[DD-r2SCAN] 4H-carborundum (P63mc, #186), substitutional boron on the carbon site complexed with a silicon antisite on the carbon site, in its lowest form at each charge (remark: not checked against measurements): lowest principal value of the elastic dipole (positive if it expands the crystal) (charge 0) = 17.6 eV, middle principal value of the elastic dipole (positive if it expands the crystal) (charge 0) = 33.3 eV, highest principal value of the elastic dipole (positive if it expands the crystal) (charge 0) = 33.9 eV
[hybrid DFT (HSE06)] beta-Ga2O3 (C2/m), Ca on Ga's site next to Ti on Ga's site, in its lowest form at each charge (remark: not checked against measurements): lowest principal value of the elastic dipole (positive if it expands the crystal) (charge 0) = 12.6 eV, middle principal value of the elastic dipole (positive if it expands the crystal) (charge 0) = 14.8 eV, highest principal value of the elastic dipole (positive if it expands the crystal) (charge 0) = 17.6 eV
[hybrid DFT (HSE06)] alpha-aluminium oxide (R-3c, #167), substitutional fluorine on the oxygen site complexed with substitutional yttrium on the aluminum site, in its lowest form at each charge (remark: not checked against measurements): lowest principal value of the elastic dipole (positive if it expands the crystal) (charge -1, Fermi level at the valence band top) = 13.0 eV, middle principal value of the elastic dipole (positive if it expands the crystal) (charge -1, Fermi level at the valence band top) = 34.4 eV, highest principal value of the elastic dipole (positive if it expands the crystal) (charge -1, Fermi level at the valence band top) = 44.5 eV
[DD-r2SCAN] monoclinic HfO2 (P21/c), Ba on Hf's site next to N on O's site, in its lowest form at each charge (remark: the supercell may bias an open shell's anisotropy; not checked against measurements): lowest principal value of the elastic dipole (positive if it expands the crystal) (charge +2, Fermi level at the valence band top) = 11.8 eV, middle principal value of the elastic dipole (positive if it expands the crystal) (charge +2, Fermi level at the valence band top) = 23.4 eV, highest principal value of the elastic dipole (positive if it expands the crystal) (charge +2, Fermi level at the valence band top) = 31.7 eV